At the band alignment in G0W0 (on r2SCAN's bands) level, a (100)-oriented wurtzite-derived Zn2PN3 surface shows an electron affinity by G0W0 of 2.08 eV. At the HSE06+D3 level, CdZn3Te4 (I-42m) shows a calculated band gap of 2.18 eV. According to r2SCAN+rVV10, RuGa31Sb24As8 (Cm) has a density of 5.61 g/cm³, an energy above competing phases of 51 meV/atom, a cohesive energy of 3.22 eV/atom and a states at Fermi level of 0.00 per eV per atom. According to HSE06, Sr15ZnSn16O48 (I-42m) has a volume of 13.1 Å³ per atom. At the r2SCAN level, Zr2TiSiO8 (P2) shows a formation energy of -3.29 eV per atom. At the HSE06 level, AgCuIn2S4 (I-4) shows a calculated band gap of 1.28 eV. At the r2SCANh level, CuAl(SO4)2 (C2/m) shows a formation energy of -1.73 eV per atom. According to r2SCAN+U, AgFeV2O7 (P-1) has a calculated least direct gap of 1.69 eV. At the r2SCAN level, a (21-30)-oriented YPt2Sn surface (P63/mmc) shows a surface energy of 1.41 J/m². According to r2SCAN+rVV10, the (10-10) surface of Sc2GaTe (P63/mmc) has a surface energy of 0.57 J/m². According to r2SCAN, a (10-14)-oriented DyPtAs surface (P63/mmc) has an adsorption energy of whole CO2 in r2SCAN of -2.02 eV. At the r2SCAN level, RhAs3 (Im-3) shows a density of 7.09 g/cm³, an energy above competing phases of -68 meV/atom, a cohesive energy of 4.01 eV/atom and a states at Fermi level of 0.01 per eV per atom. When it is measured, the density is 7.21 g/cm³ (skutterudite, 298 K, X-ray density). According to r2SCAN, Ca3Rh4Ga4 (I-43m) has a magnetic moment of 0.00 μB per atom. According to r2SCAN+rVV10, KNaTiO3 (C2/c) has a formation energy of -2.71 eV per atom. At the r2SCAN level, the (221) surface of FeRu (Pm-3m) shows a surface energy of 2.80 J/m². At the a hydrogen-like model (on r2SCAN's band mass) level, interstitial P in In3GaO6 (R-3) (remark: a hydrogen-like estimate) shows a defect's donor level, below the conduction-band bottom of 0.02 eV. According to r2SCAN, a (110)-oriented FeB-type hafnium monosilicide surface has a work function of 3.75 eV. At the r2SCAN level, TiNbO4 (Cmmm) shows a magnetic moment of 0.14 μB per atom. According to PBEsol, ScZr (P-6m2) has a bulk modulus of 79 GPa. According to r2SCAN, beta-mercuric chromate has a bulk modulus of 49 GPa. According to r2SCAN, a (001)-oriented layered perovskite distrontium ruthenate surface (I4/mmm) has a work function of 2.39 eV. At the r2SCAN+rVV10 level, A15 trivanadium silicide (remark: the magnetic order is undecided) shows a magnetic moment of 0.18 μB per atom. According to HSE06, Cu2Hg3S4 (Pbcn) has a calculated band gap of 1.19 eV. According to r2SCAN, a (011)-oriented Li4Ho3Sn4 surface (Immm) (remark: on (011), C next to Ho, H to Ho and Sn) has a barrier to splitting adsorbed CH4 in r2SCAN of 1.29 eV, a barrier to splitting gaseous CH4 in r2SCAN of 1.018 eV and a transition-state energy for splitting CH4 in r2SCAN of 1.02 eV. At the r2SCAN level, a (114)-oriented Zn2SnSiP4 surface (I-4) shows a surface energy of 0.99 J/m². At the r2SCAN+rVV10 level, TbMgGa (P-62m) shows a shear modulus of 54 GPa and a Young's modulus of 127 GPa. At the r2SCAN level, the (10-11) surface of Mn3Pd5Sn2 (R-3m) shows a work function of 3.98 eV. According to HSE06, ZnGeTeO6 (P321) has a calculated band gap of 3.75 eV. At the the study of a defect (r2SCAN, against HSE06's band edges) level, the Sb(Zr) defect in Zr2ON2 (C2/m) shows a defect's formation energy in mid-gap, under the growth that favours it of 2.06 eV. According to the study of adsorption in BEEF-vdW (on RPBE's structures), a (210)-oriented NbSi surface (Pnma) (slab: large) has a spread of the adsorption energy of H over BEEF-vdW's ensemble of 0.06 eV, a spread of the adsorption energy of N over BEEF-vdW's ensemble of 0.23 eV and a spread of the adsorption energy of H less that of N over BEEF-vdW's ensemble of 0.23 eV. According to r2SCAN, Sr2Pt7Ga12 (P-6) has a bulk modulus of 117 GPa. At the r2SCAN with independent particles and G0W0's gap, at long wavelengths level, MgO (Fm-3m) (gap: G0W0, wavelength: 589, thickness: 500) shows a long-wave refractive index by independent particles of 1.63 and a long-wave birefringence by independent particles of 0.000. In experiments on it, the refractive index is 1.74 (mean index).